Calculated properties

compound; space group; case; method; remark; energy relative to the unstrained cell [meV/atom]; mean in-plane stress, positive in tension [GPa]
ordered Sn2.5Si1.5Pb; #44; +1% biaxial strain in the (001) plane, other dimensions held; MACE-MPA-0 (machine-learned potential); doubtful: it relaxed to a cell whose proportions differ from the given one's by over 8%; 1.513; 0.749